Calculated properties

| Formula | Case | Functional | Remark | Net Mo growth per cycle (100 °C) [atoms/nm²] | Net Mo growth per cycle (200 °C) [atoms/nm²] | Net Mo growth per cycle (300 °C) [atoms/nm²] | Net Mo growth per cycle (400 °C) [atoms/nm²] |
|---|---|---|---|---|---|---|---|
| Mo growth on Mo(110) by thermal ALD, half-cycle A: MoO2Br2, half-cycle B: CH3CH(CH3)OH | doses: 10 Pa for 2 s then 100 Pa for 10 s, with 5 s purges | a mean-field microkinetic model on RPBE//rev-vdW-DF2 (worse than guessing on published processes) | this model missed its lab check; saturation is unsure, as dense layers rebuild the surface; no growth of Mo; that may be false, as this functional puts deposition too far uphill | 0.00 | 0.00 | 0.00 | 0.00 |